Calculated properties

With HSE06, we obtain for YScSb2 (No. 166) (remark: doubtful: it includes the strain energy of another functional's geometry) a formation energy from the elements of -1.26 eV per atom.

Calculations on CdVPd2 (No. 123) with PBEsol yield a formation energy from the elements of -0.29 eV per atom.

Calculations on TiSn2 (No. 140) with PET-MAD-S 1.6 (machine-learned potential) (remark: doubtful) yield a formation energy from the elements of -0.21 eV per atom.

Calculations on V3Co4Zn (No. 166) with r2SCAN+rVV10 yield a formation energy from the elements of -0.16 eV per atom.

Calculations on CaCdHgF6 (No. 44) with PBEsol yield a formation energy from the elements of -2.51 eV per atom.

Calculations on Rb2MnSnS4 (No. 121) with r²SCAN yield a formation energy from the elements of -1.11 eV per atom.

With MS2, we obtain for CaPdAgSi2 (I-4m2) (remark: doubtful: it includes the strain energy of another functional's geometry) a formation energy from the elements of -0.42 eV per atom.

Calculations on SrLi2PtPb (No. 107) with r²SCAN yield a formation energy from the elements of -0.52 eV per atom.

Calculations on HfTi2N (No. 65) with BEEF-vdW yield a formation energy from the elements of -0.97 eV per atom.

With HSE06, we obtain for Ba4MgZn3Ge4 (No. 121) a formation energy from the elements of -0.53 eV per atom.

Calculations on ordered Sn0.25Si0.125Ge0.625 (No. 8) with HSE06 yield a formation energy from the elements of 0.05 eV per atom.

Calculations on Gd3Cu2AgO6 (No. 12) with PBEsol yield a formation energy from the elements of -2.30 eV per atom.